Calculated properties

monoclinic Ag2BiTeI3 (space group Pm); HSE; theoretical least direct gap: 2.08 eV
orthorhombic PbPdO2 (lead palladium oxide) (space group Imma); r²SCAN; shear modulus: 22 GPa; Young's modulus: 60 GPa
monoclinic Bi4IrI3 (space group C2/m); HSE; theoretical least direct gap: 0.52 eV
orthorhombic YPt2Ga (space group Cmcm); r²SCAN; density: 12.65 g/cm³; cohesive energy: 5.71 eV/atom; states at Fermi level: 0.434 per eV per atom
Na2Zn2W3O12 (space group P1); r²SCAN; formation energy: -2.13 eV/atom
orthorhombic SmAsTe (space group Pnma); the free ion's multiplets; free f ion's effective moment at 300 K: 1.6 μB
rhombohedral Li4SrTe3 (space group R-3m); GGA-PBE; formation energy: -1.22 eV/atom
LaPt2Ge2 (space group P21/c); r²SCAN; density: 11.47 g/cm³; energy above competing phases: -69 meV/atom; cohesive energy: 5.66 eV/atom; states at Fermi level: 0.38 per eV per atom
orthorhombic Cs2InCrCl6 (space group Cmmm); r2SCAN+U; formation energy: -1.74 eV/atom
olivine-type Mn2SiSe4; r2SCAN+rVV10; density: 4.78 g/cm³; energy above competing phases: -1 meV/atom; cohesive energy: 3.97 eV/atom; vs experiment: density 4.66 g/cm³ (orthorhombic, X-ray density)
rhombohedral MgFeO3 (space group R3); r²SCAN; density: 4.42 g/cm³; cohesive energy: 5.01 eV/atom
orthorhombic Sr3GaP3 (space group Cmce); HSE; theoretical band gap: 1.38 eV